First-principles data

1. Pd2Al (P63/mmc), on the lattice of Pd2Pb: LDA theoretical E_gap 0.00 eV
2. CdHg2S2Se (Cmc21): PET-MAD-S 1.6 (machine-learned potential) enthalpy of formation -0.42 eV atom⁻¹
3. In3Al2P4Sb (R3m): GGA-PBEsol average electron effective mass 0.08 m_e
4. Sc2AlNbO7 (C2/m), C2/m order with 0% unlike pairs: SCAN (remark: doubtful: it includes the strain energy of another functional's geometry) enthalpy of formation -3.33 eV atom⁻¹
5. Bi (Pnma), started as Pnma: PBEsol+D3 (remark: doubtful: the k-mesh, or the interpolation on it, may be too coarse) electronic density of states near the Fermi level (within about 0.2 eV) 0.449 states/eV per atom, avg. Fermi velocity vF 6.116 10⁵ m/s
6. MoRh2Co (Cmcm): GGA-PBEsol enthalpy of formation -0.20 eV atom⁻¹
7. Zr2TiPd2Ni2As4 (Pm): PET-OMat-S+D3(BJ) (machine-learned potential) (remark: without LO-TO splitting) highest phonon wavenumber at q = 0 (without LO–TO splitting) 298 cm^-1
8. Ga4AlInN6 (Cmmm): HSE a-axis length 4.294 Å, cell parameter along the b axis 12.72 Å, c lattice constant 4.285 Å, crystal density 7.160 g/cm^3, average distance from each atom to its closest neighbor 2.072 Å, shortest Ga–X distance (X in the first shell) 1.998 Å
9. Al8P5Bi3 (Amm2): HSE V/N 24.2 Å³/atom
10. B6NP4As (P3m1), at 10 GPa: WC theoretical direct band gap 0.375 eV
11. Y4GeBiSe2 (Imma), -2% biaxial strain in the (001) plane: GGA-PBEsol V/N 24.5 Å³/atom
12. Co5Ni3 (Cmmm): PBEsol+DMFT theoretical E_gap 0.00 eV
13. BaHgIn (C2/m), on the lattice of BaZnIn: GGA-PBEsol theoretical E_gap 0.00 eV
14. Sc3Li4Si4 (Immm), on the lattice of Sc3Cu4Si4: GAM electronic density of states near the Fermi level (within about 0.4 eV) 0.259 states/eV per atom
15. Hg2SO4 (P2/c), -1.6% uniaxial strain along [010]: HSE06@PBE theoretical direct band gap 4.069 eV
16. C4Te6 (P21/c): r²SCAN+D3(BJ) V/N 26.9 Å³/atom